First-principles data

With r2SCAN + one-dimensional multiphonon theory with HSE06 coupling, we obtain for interstitial N in monoclinic HfO2 (space group P21/c) (net spin 0 μB at charge +3 and 1 μB at charge +2) (remark: a lower electronic state was found; the host also self-traps holes; the repulsion is overstated; such values missed their lab check badly, and real capture can be far faster) a direct non-radiative multiphonon capture cross-section for holes at room temperature, defect initially in charge state +2 of 2.4e-23 cm².
With r2SCAN + one-dimensional multiphonon theory with HSE06 coupling, we obtain for a Ga-on-N antisite in wurtzite gallium(III) nitride (space group P63mc, #186) (total spin moment of 3 μB in the +1 charge state and 2 μB in the 0 charge state) (remark: other routes probably dominate; such values missed their lab check badly, and real capture can be far faster) a direct non-radiative multiphonon capture cross-section for holes at room temperature, defect initially in charge state 0 of 6.2e-22 cm².
With HSE06 + one-dimensional multiphonon theory, we obtain for Fe on C's site in C (space group Fd-3m) (net spin 1 μB at charge +1 and 0 μB at charge 0) (remark: other routes probably dominate; depends on where the coupling is taken; such values missed their lab check badly, and real capture can be far faster) a direct non-radiative multiphonon capture cross-section for holes at room temperature, defect initially in charge state 0 of 2.1e-21 cm², a direct non-radiative multiphonon capture cross-section for holes at 150 K, defect initially in charge state 0 of 2.9e-21 cm², a direct non-radiative multiphonon capture cross-section for holes at 450 K, defect initially in charge state 0 of 1.8e-21 cm², a nonradiative hole capture coefficient at room temperature, direct multiphonon emission, for a centre initially in charge state 0 of 3.1e-14 cm³/s and an Ea of the hole-capture cross-section σp(T) around 300 K (initial charge state q = 0) of -0.01 eV.
With HISS + one-dimensional multiphonon theory with HSE06 coupling, we obtain for Ti on the Si site in β-trisilicon tetranitride (space group P63/m, #176) (total spin moment of 0 μB in the 0 charge state and 1 μB in the -1 charge state) (remark: such values missed their lab check badly, and real capture can be far faster) a σn (direct multiphonon, 300 K, q = 0) of 5.9e-21 cm².
With r2SCAN + one-dimensional multiphonon theory with HSE06 coupling, we obtain for Te on the O site in baddeleyite (zirconium oxide) (3-coordinate O site, mean O–Zr bond length 2.09 Å, spin-only moments 0 μB (charge +2) and 1 μB (charge +1), charge +1 in a higher-lying local minimum) (remark: it has rearranged away from the named sites; one charge is never the lowest (negative U); from an extrapolated curve; near or past the s-wave limit, so it only shows fast capture; depends on where the coupling is taken; such values missed their lab check badly, and real capture can be far faster) a σn (direct multiphonon, 300 K, q = +2) of 4e-13 cm².
With r2SCAN + one-dimensional multiphonon theory with HSE06 coupling, we obtain for an Ag interstitial in 4H-carborundum (total spin moment of 0 μB in the +1 charge state and 1 μB in the 0 charge state) (remark: one charge is never the lowest (negative U); one vibration describes it poorly; from an extrapolated curve; other routes probably dominate; such values missed their lab check badly, and real capture can be far faster) a σn (direct multiphonon, 300 K, q = +1) of 8.7e-17 cm².
Calculations on a complex of Sn on the Ga site and an O vacancy in monoclinic indium gallium zinc oxide (InGaZnO4) (space group P2/m, #10) (cations ordered, O site, first shell of 2 Ga + 2 Zn with mean distance 1.99 Å, m_tot = 0 μB at q = +3 and 1 μB at q = +2, metastable (not lowest-energy) state at q = +3) with DD-r2SCAN + one-dimensional multiphonon theory with HSE06 coupling (remark: one charge is never the lowest (negative U); the pair isn't bound at some charges; other routes probably dominate; the repulsion is overstated; such values missed their lab check badly, and real capture can be far faster) yield a direct non-radiative multiphonon capture cross-section for holes at room temperature, defect initially in charge state +2 of 5e-23 cm².
Calculations on a complex of As on the Si site and a H interstitial in α-quartz silicon dioxide (total spin moment of 0 μB in the 0 charge state and 1 μB in the -1 charge state) with DD-r2SCAN + one-dimensional multiphonon theory with HSE06 coupling (remark: it has rearranged away from the named sites; one charge is never the lowest (negative U); one vibration describes it poorly; from an extrapolated curve; such values missed their lab check badly, and real capture can be far faster) yield a σn (direct multiphonon, 300 K, q = 0) of 5.1e-19 cm².
With HISS + one-dimensional multiphonon theory with HSE06 coupling, we obtain for Sb on the Al site in α-aluminium oxide (total spin moment of 0 μB in the +2 charge state and 1 μB in the +1 charge state) (remark: one charge is never the lowest (negative U); from an extrapolated curve; other routes probably dominate; such values missed their lab check badly, and real capture can be far faster) a σn (direct multiphonon, 300 K, q = +2) of 5.9e-17 cm².
Calculations on Li on the In site in ZB indium(III) phosphide (total spin moment of 1 μB in the -1 charge state and 0 μB in the -2 charge state) with HSE06 + one-dimensional multiphonon theory (remark: other routes probably dominate; such values missed their lab check badly, and real capture can be far faster) yield a σn (direct multiphonon, 300 K, q = -1) of 4.4e-20 cm², a σn (direct multiphonon, 150 K, q = -1) of 1.6e-22 cm², a σn (direct multiphonon, 450 K, q = -1) of 4.6e-19 cm², a direct multiphonon electron capture coefficient at room temperature for the defect in charge state -1 of 1.8e-12 cm³/s and an activation energy of the electron capture cross-section near 300 K, charge state -1 of 0.18 eV.
Calculations on an O vacancy in monoclinic gallia (3-coordinate O site, mean O–Ga bond length 1.91 Å, spin-only moments 0 μB (charge +2) and 1 μB (charge +1), charge +2 in a higher-lying local minimum) with HISS + one-dimensional multiphonon theory with HSE06 coupling (remark: one charge is never the lowest (negative U); one vibration describes it poorly; from an extrapolated curve; other routes probably dominate; near or past the s-wave limit, so it only shows fast capture; such values missed their lab check badly, and real capture can be far faster) yield a σn (direct multiphonon, 300 K, q = +2) of 1.9e-12 cm².
Calculations on a Re interstitial in diamond cubic elemental silicon (total spin moment of 1 μB in the 0 charge state and 2 μB in the -1 charge state) with HISS + one-dimensional multiphonon theory with HSE06 coupling (remark: the spin is unsure; such values missed their lab check badly, and real capture can be far faster) yield a σn (direct multiphonon, 300 K, q = 0) of 5.6e-16 cm².